DFT results

Task: estimate the r2SCAN meta-GGA result for La2Ni4SnAs3 (lanthanum nickel tin arsenide) (space group #115).
Answer: resistivity times mean free path along worst axis 28.6 ×10⁻¹⁶ Ω m²

Q: What does r2SCAN meta-GGA give for Mg2Cu intermetallic (space group #70)?
A: The colour CIELAB (L*) is 95, the colour CIELAB (a*) is -1, the colour CIELAB (b*) is 3 and the colour CIELAB (C*) is 4.

Task: estimate the r2SCAN+rVV10 result for In(NH3)F3 (space group #39).
Answer: nearest neighbours (N–H) 1.02 Å, nearest neighbours (H–F) 1.88 Å and nearest neighbours (In–F) 2.04 Å

Task: estimate the r2SCAN+rVV10 result for Cs3SiS3 (space group #12).
Answer: nearest neighbours (Si–S) 2.15 Å and nearest neighbours (Cs–S) 3.41 Å

Q: What does HSE06 hybrid DFT give for Na3OsO5 (sodium osmium oxide) (space group #152)?
A: The calculated least direct gap is 1.99 eV.

Task: estimate the r2SCAN meta-GGA result for Zr3PdPt2Zn3 intermetallic (space group #189).
Answer: interband ε2 (3 eV) 12 and interband ε2 (5 eV) 10

Q: What does r2SCAN meta-GGA give for TiTaB4 (titanium tantalum boride) (space group #119)?
A: The mean Bader basin volume (Ti) is 8.2 Å³, the mean Bader basin volume (Ta) is 11.1 Å³ and the mean Bader basin volume (B) is 8.4 Å³.

Task: estimate the r2SCAN+rVV10 result for Ba3IrCl2 (barium iridium chloride) (space group #12).
Answer: states at Fermi level with spin-orbit coupling 0.66 per eV per atom

Q: What does r2SCAN meta-GGA give for Mg3ZnAl12 intermetallic (space group #123) (remark: metallic, and in good metals electrons carry most of the heat)?
A: The bulk over shear modulus is 2.01, the longitudinal sound speed is 6.75 km/s, the transverse sound speed is 3.70 km/s, the mean sound speed is 4.12 km/s, the Debye temperature is 478 K and the minimum lattice thermal conductivity is 1.2 W/(m K).

Q: What does r2SCAN meta-GGA give for Ba3Co2RuO9 (space group Cm)?
A: The Neel temperature is 51 K, the mean field temperature is 119 K, the Curie Weiss temperature is -78 K, the magnon bandwidth is 59 meV, the fastest magnon speed is 9.8 km/s and the slowest magnon speed is 4.6 km/s.

Task: estimate the r2SCAN meta-GGA result for Nb14FePt intermetallic (space group #123).
Answer: electrons per atom (filled shells, Nb 4d) 4.2, band centre from the Fermi level (filled shells, Nb 4d) -1.82 eV, electrons per atom (filled shells, Fe 3d) 6.7, band centre from the Fermi level (filled shells, Fe 3d) -2.25 eV, electrons per atom (filled shells, Pt 5d) 8.7 and band centre from the Fermi level (filled shells, Pt 5d) -4.26 eV

Q: What does r2SCAN meta-GGA give for Y3SbS6 (space group #36)?
A: The distance to the next valence band is 0.45 eV.

Q: What does r2SCAN meta-GGA give for FeRh4Zn2Ga intermetallic (space group #123)?
A: The resistivity times mean free path along worst axis is 14.1 ×10⁻¹⁶ Ω m² and the spin polarisation of current is 26 %.

Task: estimate the r2SCAN meta-GGA result for ScCuB (space group Cmcm).
Answer: mean interband ε2 from 800 to 2500 nm 9.9

Q: What does r2SCAN meta-GGA give for Y2Rh2Cu (space group C2/c)?
A: The mean interband ε2 from 800 to 2500 nm is 33.

Q: What does r2SCAN meta-GGA give for MnSc3S6 (space group R3)?
A: The field gradient Vzz (Mn) is -0.10 ×10²¹ V/m², the field gradient's asymmetry (Mn) is 0.00, the quadrupole coupling size (Mn) is 0.807 MHz and the highest NQR line (Mn) is 0.242 MHz.

Q: What does r2SCAN+rVV10 give for SiSe2F5 (space group #12)?
A: The interband ε2 (0.5 eV) is 0.00, the interband ε2 (0.75 eV) is 0.00, the interband ε2 (1 eV) is 0.00, the interband ε2 (1.25 eV) is 0.00, the interband ε2 (1.5 eV) is 0.00 and the interband ε2 (2 eV) is 0.00.

Task: estimate the r2SCAN+U shifted to the HSE06 gap result for Fe2SnCl6 (iron tin chloride) (space group #12).
Answer: onset of direct absorption at 1 per μm 3.36 eV, calculated onset above band gap 0.09 eV, onset of direct absorption at 10 per μm 4.15 eV, direct absorption at 589 nm 0.00 per μm and efficiency of an ideal solar cell 0.5 μm thick by direct absorption 1.8 %

Task: estimate the r2SCAN+rVV10 result for AlV4Te8 (aluminum vanadium telluride) (space group #216).
Answer: gap slope with pressure -69.7 meV/GPa, calculated gap slope with log volume 3.53 eV, calculated least direct gap slope with log volume 3.54 eV, log moment slope with log volume 0.49 and hydrostatic bulk modulus 50.7 GPa

Q: What does r2SCAN meta-GGA give for WFeP8 (tungsten iron phosphide) (space group #163)?
A: The calculated band gap is 0.00 eV.

Q: What does r2SCAN meta-GGA give for VZn6 intermetallic (space group #225)?
A: The electrons per atom (filled shells, V 3d) is 4.4, the band centre from the Fermi level (filled shells, V 3d) is -1.24 eV, the electrons per atom (filled shells, Zn 3d) is 10 and the band centre from the Fermi level (filled shells, Zn 3d) is -7.42 eV.

Q: What does r2SCAN meta-GGA give for Li3GdAs2 (lithium gadolinium arsenide) (space group #164)?
A: The mean Bader charge (Li) is 0.85 e, the mean Bader charge (Gd) is 1.71 e and the mean Bader charge (As) is -2.14 e.

Task: estimate the r2SCAN meta-GGA result for Sr2HfRuO6 (strontium hafnium ruthenium oxide) (space group #225).
Answer: states at the Fermi level 0.25 per eV per atom

Q: What does r2SCAN meta-GGA give for Zr2Co6B (zirconium cobalt boride) (space group #225)?
A: The bulk modulus is 210 GPa.

Q: What does r2SCAN meta-GGA give for Tb3Pt2Ga9 intermetallic (space group #71)?
A: The electrons per atom (filled shells, Tb 5d) is 2.2, the band centre from the Fermi level (filled shells, Tb 5d) is -2.66 eV, the electrons per atom (filled shells, Pt 5d) is 8.9, the band centre from the Fermi level (filled shells, Pt 5d) is -3.92 eV, the electrons per atom (filled shells, Ga 4s) is 1.0 and the band centre from the Fermi level (filled shells, Ga 4s) is -7.05 eV.

Q: What does r2SCAN+U+rVV10 give for Li2PbMnI6 (lithium lead manganese iodide) (space group #146)?
A: The hole mass (in the ab plane) is 1.6 m_e and the hole mass (along c) is 3.2 m_e.

Task: estimate the r2SCAN+rVV10 result for C8H8O4F2 (space group P-1).
Answer: calculated least direct gap 2.50 eV

Q: What does r2SCAN meta-GGA give for monoclinic lanthanum tantalate (space group #14)?
A: The field gradient Vzz (La) is 17.1 ×10²¹ V/m², the field gradient's asymmetry (La) is 0.22, the quadrupole coupling size (La) is 85.0 MHz, the highest NQR line (La) is 18.1 MHz, the field gradient Vzz (Ta) is 10.7 ×10²¹ V/m² and the field gradient's asymmetry (Ta) is 0.53.

Task: estimate the HSE06 hybrid DFT result for KBaTaO4 (space group I4mm).
Answer: calculated least direct gap 3.83 eV, calculated band gap with spin-orbit coupling 3.51 eV and calculated least direct gap with spin-orbit coupling 3.77 eV

Q: What does r2SCAN meta-GGA give for Cu6Au intermetallic (space group #166)?
A: The mean Bader charge (Cu) is 0.10 e and the mean Bader charge (Au) is -0.59 e.

Task: estimate the r2SCAN meta-GGA result for SrZn4 intermetallic (space group #139).
Answer: reflectance (450 nm) 70 %, reflectance (550 nm) 71 %, reflectance (633 nm) 71 % and reflectance (650 nm) 74 %

Q: What does r2SCAN meta-GGA give for Mg5In2Sn intermetallic (space group #71)?
A: The reflectance (450 nm) is 81 %, the reflectance (550 nm) is 80 %, the reflectance (633 nm) is 80 % and the reflectance (650 nm) is 79 %.